First-principles data

At the r2SCAN+D3(BJ) level, monoclinic magnesium vanadium bromide MgV2Br6 [C2/m] (on the lattice of MgV2Cl6) shows a theoretical energy gap of 1.9 eV.
At the DFT-LDA level, NbCoPdSi2 [I-4m2] (remark: doubtful: it includes the strain energy of another functional's geometry) shows a formation enthalpy of -0.5 eV/atom.
According to GGA-PBEsol, monoclinic Mg3Te2S [Cc] (+0.75% biaxial strain in the (001) plane) has a theoretical energy gap of 2.1 eV.
According to GGA-PBEsol, tetragonal calcium strontium titanium oxide Ca2SrTi2O7 [I4/mmm] has a direction-averaged hole mass mh (harmonic mean) of 1.249 m_e, a VRH shear modulus G of 95.69 GPa, a VRH-averaged elastic modulus E of 239.9 GPa, an elastic tensor component C11 of 306.9 GPa and an elastic tensor component C12 of 78.75 GPa.
At the r²SCAN level, trigonal vanadium tin platinum sulfide V2SnPtS8 [P3m1] (remark: doubtful: it includes the strain energy of another functional's geometry) shows a formation enthalpy of -0.7 eV/atom.
At the PET-OMAD-S (machine-learned potential) level, keutschite (Cu2AgAsS4) shows a VRH shear modulus G of 22.53 GPa, a VRH-averaged elastic modulus E of 61.50 GPa, an elastic tensor component C11 of 97.79 GPa, an elastic tensor component C12 of 72.49 GPa, an elastic tensor component C13 of 64.55 GPa and an elastic tensor component C33 of 86.89 GPa.
At the rigid-ion Morse (force field) level, tetragonal rutile SnO2 (-2.4% biaxial strain in the (100) plane) shows an E_strained − E_unstrained of 14.52 meV atom⁻¹ and an average in-plane normal stress (+ tensile, − compressive) of -8.242 GPa.
At the GGA-PBEsol level, tetragonal AlIn2PSb2 [I-4m2] shows a formation enthalpy of -0.1 eV/atom.
According to GGA-PBEsol, trigonal Sr-La-Au-Ga compound SrLaAu2Ga2 [P-3m1] has a density of electronic states g(E) within roughly 0.2 eV on either side of the Fermi level of 0.823 states/eV per atom.
According to HSEsol, cubic Ti-Cu compound TiCu2 [Fd-3m] has a density of electronic states g(E) within roughly 0.2 eV on either side of the Fermi level of 0.444 states/eV per atom, a DOS spin polarization near EF of -6.85 % and a highest spin moment of any atom of 1.674 μ_B.
According to r²SCAN, monoclinic Lu-Pt-Ga compound Lu2Pt2Ga [C2/m] has an a-axis length of 7.032 Å, a b of 8.229 Å, a cell length c of 4.286 Å, a theoretical density of 13.68 g/cm^3, a mean distance to the closest neighbouring atom of 2.705 Å and a mean Ga–neighbor distance (4 nearest neighbors) of 2.590 Å.
According to DFT-LDA, orthorhombic Ga2In2PAs3 [Pmm2] (remark: without LO-TO splitting) has a highest optical phonon frequency at Γ of 333 cm^-1.
At the PET-OMAD-S (machine-learned potential) level, BaZnO2 [Cmcm] (+3% biaxial strain in the (010) plane) shows an average lattice thermal conductivity at 300 K of 2.780 W/(m·K) and a directionally averaged lattice thermal conductivity at 300 K without isotope scattering of 2.792 W/(m·K).
At the HSE level, RaMg2TeS2 [Immm] (on the lattice of RaMg2SeS2) shows a theoretical energy gap of 2.2 eV.
At the mBJ level, monoclinic tin lead chloride Sn3PbCl8 [Cm] shows an electron band mass of 0.93 m_e.
At the PET-MAD-S 1.6 (machine-learned potential) level, triclinic rubidium gallium fluoride RbGaF3 [P-1] shows a volume of 19 Å^3/atom.
According to HISS, trigonal GeS2 [P3_121] (+1.5% biaxial strain in the (0001) plane) has a wavenumber of the lowest-lying optical phonon at the Brillouin zone centre (negative if imaginary) of 48.53 cm^-1.
At the GGA-PBEsol level, SrTaP2O8 [C2/m] (-1% biaxial strain in the (001) plane) (remark: without LO-TO splitting) shows a highest optical phonon frequency at Γ of 1175 cm^-1.
According to PET-OMat-S (machine-learned potential), trigonal Ni-Pt-Cu compound NiPt3Cu8 [P-3m1] has an elastic tensor component C44 of 50.62 GPa, an isotropic Poisson ratio (VRH) of 0.329, a speed of sound (longitudinal, polycrystalline) of 4.540 km s⁻¹, a S-wave velocity of the polycrystalline material of 2.290 km s⁻¹ and a Debye temperature from elastic constants of 326.4 K.
At the SCAN+rVV10 level, monoclinic Ag3CuRb2Fr2Te4 [Cm] shows an electron band mass of 0.07 m_e.
According to DD-r2SCANH, orthorhombic TiSi3C4 [Amm2] (+1.5% uniaxial strain along [010]) has a theoretical energy gap of 2.3 eV.
At the GGA-PBEsol level, monoclinic TiClBr3 [Cc] (remark: doubtful: it includes the strain energy of another functional's geometry) shows a formation enthalpy of -1.5 eV/atom.
According to r²SCAN, monoclinic niobium oxide Nb2O5 [C2/m] (remark: doubtful) has a cell length c of 5.486 Å.
At the DFT-LDA level, tetragonal niobium molybdenum nitride NbMoN [P4/nmm] (+1% biaxial strain in the (001) plane) shows a volume of 12 Å^3/atom.
At the r2SCAN+rVV10 level, Bi4S3OCl4 [P3m1] (remark: doubtful) shows an electron band mass of 0.71 m_e.
At the r2SCAN+rVV10 level, tetragonal In-Ni-Cu compound In2NiCu [P4/mmm] shows a theoretical energy gap of 0.0 eV.
According to HSE, trigonal InSbTeO6 [P312] has a volume of 17 Å^3/atom.
According to GFN1-xTB (tight binding), ZrSi3C4 [P-4m2] (remark: doubtful) has a direction-averaged hole mass mh (harmonic mean) of 1.485 m_e.
According to r²SCAN, tetragonal B3N2As [I-4m2] has a volume of 8 Å^3/atom.
According to MS0, tetragonal barium silver fluoride BaAg2F8 [I422] (remark: doubtful) has a direction-averaged hole mass mh (harmonic mean) of 3.420 m_e.
At the HISS level, orthorhombic Sr-Ca-Zn compound SrCa2Zn2 [Cmmm] shows a density of electronic states g(E) within roughly 0.2 eV on either side of the Fermi level of 0.626 states/eV per atom.
According to r²SCAN, SrSc2HfO6 [R3] has a volume of 13 Å^3/atom.